Calculated properties

| Crystal | System | Method | Remark | ε(+5/+4) above E_V of bixbyite In2O3 [eV] | ε(+4/0) above E_V of bixbyite In2O3 [eV] |
|---|---|---|---|---|---|
| near-interface N_O defect in a-Al2O3/In2O3(001) (bixbyite) | 2.5 Å from interface 1, on the bixbyite In2O3 side | r²SCAN | one site in one model; includes a wider rearrangement of the stack; an unsure charge correction; the same calculation in HSE06 missed its lab check | 0.34 | 0.95 |